Rh in an interstitial position in diamond cubic Si (in its lowest form at each charge) was studied in HSE06, where its change in defect formation energy at -1.5% volumetric strain under hydrostatic deformation, charge state 0 equals 38 meV, its change in defect formation energy at +1.5% volumetric strain under hydrostatic deformation, charge state 0 equals -36 meV, its formation energy relative to the unstrained crystal at -2% biaxial strain in the (001) plane, most stable orientation, defect charge 0 equals -33 meV, its formation energy relative to the unstrained crystal at +2% biaxial strain in the (001) plane, most stable orientation, defect charge 0 equals -120 meV, its ΔE_form (-1% strain, uniaxial stress ∥ [110], q = 0, most stable orientation) equals -17 meV and its ΔE_form (+1% strain, uniaxial stress ∥ [110], q = 0, most stable orientation) equals -26 meV.